Computed values

At the SCAN level, ordered HgS0.25Se0.75 (R3m, No. 160) (in the unit cell of Cd4SSe3) shows a calculated band gap of 0.00 eV. At the LAK level, Ag2LaSi2 (P4/mmm, No. 123) shows a calculated band gap of 0.00 eV. At the HISS level, Ni6SiAs (P4/mmm, No. 123) shows a calculated band gap of 0.00 eV. At the HSE06 level, Ba4BiSbO8 (Cmmm, No. 65) shows a calculated band gap of 2.69 eV. According to AM05, ordered Si0.5Ge0.25Sn0.25 (R3m, No. 160) (biaxial ε∥ = +1.6%, (0001) plane) has a calculated band gap of 0.00 eV. At the HSE06 level, ordered In0.25Al0.75N (Amm2, No. 38) (biaxial ε∥ = +1.5%, (001) plane) shows a calculated band gap of 3.16 eV. According to GW (G0W0 from r2SCAN), Ca3Sn2PbSe6 (C2/m, No. 12) has a calculated band gap of 0.22 eV. At the GLLB-SC level, MgZrN2 (R-3m, No. 166) shows a calculated band gap of 2.57 eV.